First-principles data

| Formula | Space group | Functional | Remark | Result | lab value |
|---|---|---|---|---|---|
| Li5AgO4 | I-4 | r2SCANh | - | magnetic moment 0.00 μ_B/atom | - |
| BaAg(CN)3 | P21/m | r²SCAN | - | mean atomic volume 20.7 Å³ per atom | - |
| SnO | P213 | GGA-PBE | - | E_f -1.18 eV atom⁻¹ | SnO (P4/nmm): formation enthalpy -68.4 kcal/mol (single crystal, 298 K) |
| BaSrScZr2N5 | Imm2 | r²SCAN | - | magnetic moment 0.00 μ_B/atom | - |
| RbFe2F6 | Imma | r²SCAN | the magnetic order is undecided | largest local moment 3.77 Bohr magnetons; saturation magnetization 0.38 T; modulus of the electron spin polarization P(EF) 5 % | - |
| C4Cl6 | R-3 | r2SCAN+rVV10 | - | E_latt 71.3 kJ mol⁻¹ | - |
| potassium tetrafluoroiodate | C2/m | PBE0 | - | theoretical energy band gap 5.34 eV | - |
| MnCrTi2O6 | P1 | r2SCAN+U | - | largest local moment 4.11 Bohr magnetons; saturation magnetization 0.11 T; ferromagnetic stabilization energy relative to the lowest competing magnetic order -55.2 meV per magnetic atom | - |
| manganese iodide | P-3m1 | r2SCAN+rVV10 | - | mass per unit volume 5.12 g/cc; energy relative to competing phases -313 meV atom⁻¹; cohesive energy 2.94 eV atom⁻¹ | density 5.01 g/cm³, cohesive energy 2.64 eV per atom (heats of formation) |
| KTlH2S2 | I4/m | r²SCAN | - | magnetic moment 0.00 μ_B/atom | - |
| PbBr2 | P63/m | r²SCAN | - | magnetic moment 0.00 μ_B/atom | - |
| Y7Te8Br5 | Cm | r2SCAN+rVV10 | - | mean atomic volume 37.6 Å³ per atom | - |
| corundum-type thulium(III) sulfide | - | r²SCAN | 4f moments left out | magnetic moment 0.00 μ_B/atom | - |
| LaMgIn | P-62m | r²SCAN | - | E_f -0.54 eV atom⁻¹ | - |
| ScNi2Ge3 | I4/mmm | r²SCAN | - | magnetic moment 0.00 μ_B/atom | - |
| WTeCl7 | C2/m | r2SCAN+rVV10 | - | E_f -0.90 eV atom⁻¹ | - |